Ni₃Ag₃Sn₂ (Amm2), under biaxial strain of -3% in the (001) plane by PET-OMat-S (machine-learned potential) -> E_strained − E_unstrained 8.694 meV per atom, average in-plane normal stress (+ tensile, − compressive) -2.844 GPa